compound & space group & case & method & remark & result \\
\hline
rock-salt TiN & Fm-3m & - & LDA & - & density of states N(E) averaged over approximately E$_{F}$ ± 0.2 eV 0.413 states/eV per atom; mean Fermi speed 7.140 10⁵ m/s \\
Sn4SSe2Te & R3m & on the lattice of Ge4SSe2Te & rSCAN & - & density of states N(E) averaged over approximately E$_{F}$ ± 0.2 eV 0.146 states/eV per atom \\
ScIr$_{2}$Ga & Fm$\bar{3}$m & +2% equibiaxial strain in (110) & PBEsol & - & density of states N(E) averaged over approximately E$_{F}$ ± 0.2 eV 0.149 states/eV per atom; strain energy 13.14 meV/atom; half-trace of the in-plane stress tensor (compression negative) 6.768 GPa; mean Fermi speed 4.115 10⁵ m/s \\
NbAu2 & P6/mmm & at 12 GPa & WC & - & density of states N(E) averaged over approximately E$_{F}$ ± 0.2 eV 0.302 states/eV per atom; mean Fermi speed 6.429 10⁵ m/s \\
Ir2PtCuAl2 & C2 & - & r2SCAN+rVV10 & - & density of states N(E) averaged over approximately E$_{F}$ ± 0.2 eV 0.445 states/eV per atom \\
Ba$_{2}$Cd$_{2}$As$_{2}$O & I4/mmm & - & r2SCAN & - & density of states N(E) averaged over approximately E$_{F}$ ± 0.2 eV 0.083 states/eV per atom; Hill-averaged shear modulus G$_{H}$ 24.28 GPa; VRH Young's modulus 62.23 GPa; stiffness matrix element C11 93.53 GPa; stiffness matrix element C12 50.58 GPa; stiffness matrix element C13 18.54 GPa \\
Ag2ZnIn & R3m & - & HSEsol & - & density of states N(E) averaged over approximately E$_{F}$ ± 0.2 eV 0.251 states/eV per atom; mean Fermi speed 13.01 10⁵ m/s \\
CaIn$_{3}$ & Fm$\bar{3}$m & - & PBEsol & doubtful & density of states N(E) averaged over approximately E$_{F}$ ± 0.2 eV 0.553 states/eV per atom; mean Fermi speed 8.983 10⁵ m/s \\